First-principles data

When RhTe2 [C2/m] is calculated with vdW-DF-cx, the net moment is 0.00 μB/atom.
We ran r2SCAN meta-GGA on KYMg4Se6 [P-3m1] and found that its density is 3.55 g/cm³, its energy above competing phases is 22 meV/atom and its cohesive energy is 3.90 eV/atom.
We ran r²SCAN+rVV10 on the (111) surface of CsSbCl3 [Pm-3m] (remark: perhaps lowered by a distortion) and found that its surface energy is 0.07 J/m2.
We ran r2SCAN meta-GGA on PtSiP [P21/c] and found that its volume is 16.2 Å³/atom.
We ran r2SCAN meta-GGA on Hf7SiO16 [F-43m] and found that its density is 9.85 g/cm³, its energy above competing phases is 89 meV/atom and its cohesive energy is 7.57 eV/atom.
When PtAg3 [Pm-3m] is calculated with r2SCAN meta-GGA, the shear modulus is 37 GPa and the Young's modulus is 102 GPa.
We ran r2SCAN meta-GGA on YScO2(O2) [Cm] and found that its shear modulus is 75 GPa and its Young's modulus is 196 GPa.
When GeRuO4 [Cmmm] is calculated with r2SCAN meta-GGA, the volume is 10.0 Å³/atom.
We ran r2SCAN meta-GGA on ScNbB4 [P6/mmm] (spin-orbit: if heavy) and found that its phonon-limited resistivity at 300 K along the best direction in r2SCAN, with any correction for spin-orbit coupling is 6.90 μΩ cm, its ratio of the highest to the lowest resistivity by direction in r2SCAN, with any correction for spin-orbit coupling is 1.76, its phonon-limited resistivity at 77 K by Ziman's formula is 0.35 μΩ cm, its rise of the phonon-limited resistivity with temperature at 300 K in r2SCAN, with any correction for spin-orbit coupling is 0.525 % per K, its Drude lifetime of the electrons at 300 K in r2SCAN, with any correction for spin-orbit coupling is 30.9 fs and its plasma energy in r2SCAN, with any correction for spin-orbit coupling is 4.43 eV.
When GeSi5 [I-4m2] is calculated with DD-RSH-CAM with spin-orbit coupling, the calculated band gap is 1.00 eV.
When Pt3Se4 [R-3m] is calculated with r²SCAN+D4, the net moment is 0.00 μB/atom.
We ran strained cells' stresses (r²SCAN) on Li3Sr2NbP4 [P-3m1] (temperature: 900, bands: hse06, carriers: holes, doping: 19) and found that its longitudinal modulus, as AMSET was given it is 91 GPa.